{"compound": "orthorhombic Sr3SiAs4", "space_group": "Pnma, No. 62", "method": "r²SCAN+rVV10", "hole eff. mass (b direction) [m_e]": 0.26, "hole eff. mass (c direction) [m_e]": 0.74, "hole effective mass along a [m_e]": 3.3}
{"compound": "Sr2SnGe2", "space_group": "Cmmm", "method": "DFT (r2SCAN)", "Sr-4d N(EF) per eV per Sr atom": 0.23, "Sn-5s N(EF) per eV per Sn atom": 0.063, "Sn-5p N(EF) per eV per Sn atom": 0.37, "Ge-4s N(EF) per eV per Ge atom": 0.026, "Ge-4p N(EF) per eV per Ge atom": 0.22}
{"compound": "orthorhombic Rb2LiSbS4", "space_group": "Fddd, No. 70", "method": "r²SCAN+rVV10", "electron density-of-states effective mass [m_e]": 0.60, "Nc at 300 K [cm⁻³]": 1.2e+19, "splitting between the lowest and second-lowest conduction bands [eV]": 0.09, "mh [m_e]": 1.7, "DOS effective mass m*_DOS (holes) [m_e]": 2.9, "effective DOS Nv (T = 300 K) [cm⁻³]": 1.2e+20}
{"compound": "NaTaN2", "space_group": "R-3m", "method": "r²SCAN shifted to the HSE06 gap", "calculated offset of the absorption onset above the band gap [eV]": 0.67, "direct absorption onset at α = 10 μm⁻¹ [eV]": 2.97, "absorption coefficient at 589 nm from direct transitions [per μm]": 0.00, "photovoltaic efficiency limit of a 0.5 μm film from direct optical transitions [%]": 4.1}
{"compound": "YRh5InAs2", "space_group": "P4/mmm", "method": "DFT (r2SCAN)", "mean atomic volume [Å³/atom]": 16}
{"compound": "hexagonal BaIr3Zn2", "space_group": "P6/mmm, No. 191", "method": "DFT (r2SCAN)", "remark": "metallic, and in good metals electrons carry most of the heat", "K/G": 3.65, "longitudinal acoustic velocity [km/s]": 3.98, "shear wave velocity [km/s]": 1.78, "average elastic wave velocity vm [km/s]": 2.01, "Debye temperature [K]": 228, "κL,min [W/m·K]": 0.61}
{"compound": "tetragonal ordered Mg0.5Zn0.5Ir2Ga", "space_group": "P4/mmm, No. 123", "method": "DFT (r2SCAN)", "DOS(EF) [per eV per atom]": 0.22}
{"compound": "orthorhombic Ba4As", "space_group": "Fdd2, No. 43", "method": "r²SCAN+rVV10", "plasma frequency [eV]": 0.33, "rms electron group velocity at EF [×10⁵ m/s]": 1.42, "figure of merit ρ0λ [×10⁻¹⁶ Ω m²]": 689, "minimum plasma frequency [eV]": 0.27, "ωp,max [eV]": 0.41, "figure of merit ρλ along the optimal transport axis [×10⁻¹⁶ Ω m²]": 503}
{"compound": "monoclinic KAgCdS2", "space_group": "P2/c, No. 13", "method": "r²SCAN+rVV10 shifted to the HSE06 gap", "n(0)": 2.20, "electronic contribution to the dielectric constant": 4.85, "RI at 589 nm": 2.31, "optical birefringence (λ → ∞)": 0.048, "optical birefringence at 589 nm": 0.075, "νd": 14}
{"compound": "hexagonal Na2Nb2(P2O7)3", "space_group": "P63/m, No. 176", "method": "DFT (r2SCAN)", "electron band mass [m_e]": 2.30}
{"compound": "rhombohedral CsBi(SeO4)2", "space_group": "R-3, No. 148", "method": "DFT (r2SCAN)", "distance to the convex hull [meV/atom]": 0.0, "cohesive energy [eV atom⁻¹]": 3.68, "mass per unit volume [g/cm^3]": 4.70, "energy of formation including the spin-orbit interaction [eV atom⁻¹]": -1.066}
{"compound": "monoclinic Bi4FeAl7O18", "space_group": "P2, No. 3", "method": "r²SCAN+U", "calculated direct band gap deformation potential ∂Eg,dir/∂ln V [eV]": -0.31, "logarithmic volume derivative of the magnetic moment": 0.01, "bulk modulus [GPa]": 116}